| Compound | System | Method | Remark | Reaction Gibbs energy, ΔrG, at T = 500 K and p = 1 bar [kJ/mol] |
|---|---|---|---|---|
| gas-phase reaction Ru(CO)4(NCMe) → Ru(CO)4 + MeCN | NCMe: acetonitrile | ωB97M-V//PBE0-D3(BJ) | this method missed its lab check | 0.0 |